| compound | space group | system | theory | remark | work function [eV] |
|---|---|---|---|---|---|
| monoclinic LaIn3Bi2 | No. 15 | (001) facet, film 9.2 angstroms in thickness | WC | - | 3.74 |
| hexagonal NbTe2 | No. 194 | sheet, 1 ML | HISS | - | 4.80 |
| LaYInGa | F-43m | (110) surface, 10.5 Å film | r²SCAN | - | 3.19 |
| Ti2MnTe6 | - | neutral Mn-on-Te antisite (MnTe) (next to 2 Mn and 1 Ti) in a sheet, 27-atom supercell | PBEsol | doubtful: a label or description may not fit the structure that was computed | 4.66 |
| Th2NSbO | - | (100) film, about 10 Å thick | PBEsol | - | 2.82 |
| Zr3Ag5 | P4/mmm | (110) surface, 4.7 Å film | HISS | - | 4.11 |
| cubic Sc6Ga2N | No. 225 | (111) facet, film 5.0 angstroms in thickness | r²SCAN+rVV10 | - | 4.02 |
| CaMgYZn | - | (110) film, t ≈ 10 Å, outermost Ca atoms replaced with Sc | PBEsol | - | 3.36 |
| SrScIn | - | (100) film, about 7 Å thick (on the ordered crystal's own axes) | r²SCAN | - | 3.34 |
| tetragonal CaPtCuGa2 | No. 119 | (100) facet, film 8.2 angstroms in thickness | vdW-DF-cx | - | 3.43 |
| YFe2BSi | I4mm | (100) surface, 7.4 Å film | LDA | - | 3.63 |
| MnFe2Ge | F-43m | (110) surface, 7.9 Å film | PBEsol | - | 4.74 |